Calculated properties

modified-fluorite RuO₂
functional: BLYP
K0: 255 GPa
experimental value: bulk modulus 399 GPa (cubic Pa-3)

C15 V₂Hf [No. 227]
functional: revPBE+D3
local spin moment on V: 0.00 μ_B